CoAgAlAs (Pm, #6); PET-OMat-S (machine-learned potential); volume per atom 16 Å³ per atom
Hf3S4Se2, sheet, -1.5% in-plane biaxial strain; GGA-PBEsol; ionisation energy 5.8 eV
rock-salt ScN (Fm-3m); LDA; Poisson's ratio (Hill) 0.190; polycrystalline longitudinal sound velocity 10.00 km s⁻¹; transverse sound velocity vt of the polycrystalline aggregate 6.184 km s⁻¹; Debye characteristic temperature from elastic data 916.6 K; vs observed: Debye temperature = 721 K
RhPtCu2 (P4/mmm, #123); MS2; total magnetic moment per atom 0.3 Bohr magnetons per atom